When an ordered monolayer of the alcohol C18H38O (R-OH → RO* + H*, R = octadecyl, H* on a surface anion) on bare (0001)-oriented α-Al$_2$O$_3$ substrate (molecules packed at 3.41 per nm², 2 to a cell) is calculated with optB88-vdW on rev-vdW-DF2 geometries (remark: this kind of calculation missed its lab check; such changes were mostly too negative), the change in work function on coating (the step in the vacuum level, with no band bending) is 0.26 eV.
We ran rev-vdW-DF2 on an ordered monolayer of the thiol C6H6S (R-SH → RS* + ½ H2, R = phenyl) on bare Cu(111) substrate (molecules packed at 4.55 per nm², 2 to a cell) (remark: this kind of calculation missed its lab check; without the metal adatoms that real thiolates bind; such changes were mostly too negative) and found that its change in work function on coating is -1.31 eV.